Calculated properties

1. GaPtAgO4 (101) (Imma, #74), a half-occupied layer of Ga termination above Ag, from the bulk band edges: r2SCAN meta-GGA ionization potential 5.53 eV
2. C6H5Br3Se (010) (C2/c, #15), a half-occupied layer of Br termination above 2 Se, from the bulk band edges: HSE06 hybrid DFT ionization potential 6.94 eV
3. ordered AlSb0.25As0.75 (110) (P-43m, #215), Al2As2 termination above Al2SbAs, from the bulk band edges: r²SCAN+rVV10 ionization potential 5.33 eV
4. MoK2O3S (100) (C2/m, #12), K termination above O, from the bulk band edges: HSE06 hybrid DFT ionization potential 4.71 eV
5. VBa2O4 (001) (I4/mmm, #139), BaO termination above VO2, from the bulk band edges: r²SCAN+U ionization potential 1.87 eV
6. TaRhSr4O8 (110) (Cmmm, #65), a half-occupied layer of Rh termination above Sr, from the bulk band edges: r2SCAN meta-GGA ionization potential 3.72 eV
7. BaY2ZnO5 (Pnma), (100) surface, ending in 2 O over Y, from the bulk band edges: HSE06 hybrid DFT ionization potential 5.08 eV
8. Nb3TaLi4O12 (10-10) (R3, #146), 4 O termination above Li4TaNb3O4, from the bulk band edges: HSE06 hybrid DFT ionization potential 9.11 eV